DFT results

Formula, Symmetry, Case, Functional, Result
TaS4, C2/c, "(11-1) surface, ending in 3 S over S", r2SCAN+rVV10, Δz of surface S (positive away from the slab center) 0.00 Å
(010)-oriented ordered Sr0.2Ca0.8O surface, "C2/m, monoclinic", "SrCa4O5-terminated, with SrCa4O5 beneath", r²SCAN, Δz of surface Sr (positive away from the slab center) 0.07 Å; Δz of surface Ca (positive away from the slab center) -0.17 Å
yttrium(III) nitrate (Y(NO3)3), "P2_1/c, monoclinic", "(101) slab, terminated by half a plane of O, with half a plane of N2O4, YO, half a plane of O and NO beneath", r2SCAN+rVV10, Δz of surface O (positive away from the slab center) -0.01 Å
(10-12)-oriented CaGa2 surface, "P6_3/mmc, hexagonal", "Ga-terminated, with Ga and 2 Ca beneath", r²SCAN, Δz of surface Ga (positive away from the slab center) -0.46 Å
(11-26)-oriented ordered Mg0.5Hg0.5O surface, "R-3m, rhombohedral", "O-terminated, with MgHg beneath", r²SCAN, Δz of surface O (positive away from the slab center) -0.11 Å
(001)-oriented VRhAs surface, "Pnma, orthorhombic", "V-terminated, with As beneath", r²SCAN, Δz of surface V (positive away from the slab center) -0.29 Å
(100)-oriented α-zirconium monosilicide surface, "Pnma, orthorhombic", "Zr-terminated, with Si beneath", r²SCAN, Δz of surface Zr (positive away from the slab center) -0.28 Å
(110)-oriented cubic nickel diphosphide surface, -, "P-terminated, with Ni2P2 beneath", r²SCAN, Δz of surface P (positive away from the slab center) -0.03 Å